Simulation summary

ZnCdMgO3 (P3m1, trigonal), manganese replacing zinc, 1 in 4
functional: GGA-PBE
remark: doubtful
substitutional energy: -0.03 eV

Ga3NPAs (P3m1, trigonal), selenium replacing phosphorus, 1 in 4
functional: PET-MAD-S 1.6 (machine-learned potential)
substitutional energy: -0.06 eV

ordered Sn0.75Ge0.25O2 (C2/m, monoclinic), indium replacing tin (site 1 of 2), 1 in 12
functional: GGA-PBEsol
substitutional energy: 2.20 eV

ZrHfCa2S6 (R3, rhombohedral), phosphorus replacing sulfur (site 2 of 2), 1 in 18
functional: GGA-PBE
substitutional energy: 2.59 eV